First-principles data

Calculations on the neutral V(O) defect in K2NiF4-type Ba2ZrO4 with r2SCAN+rVV10 with the RPA's correction yield an energy of a vacancy of the most electronegative element with the RPA's correction of 6.84 eV.

Calculations on the neutral V(O) defect in scheelite-type yttrium arsenate with r2SCAN with the RPA's correction yield an energy of a vacancy of the most electronegative element with the RPA's correction of 3.32 eV.

With r2SCAN with the RPA's correction, we obtain for the neutral V(C) defect in TiTaC2 (P4/mmm) an energy of a vacancy of the most electronegative element with the RPA's correction of 0.71 eV.

Calculations on the neutral V(Si) defect in B20 cobalt monosilicide with r2SCAN with the RPA's correction yield an energy of a vacancy of the most electronegative element with the RPA's correction of 1.85 eV.

With r2SCAN with the RPA's correction, we obtain for the neutral V(C) defect in ordered Ta0.25Nb0.75C (Cmmm) an energy of a vacancy of the most electronegative element with the RPA's correction of 0.32 eV.

With r2SCAN with the RPA's correction, we obtain for the neutral V(O) defect in MgO (magnesium oxide) (Fm-3m) an energy of a vacancy of the most electronegative element with the RPA's correction of 7.53 eV.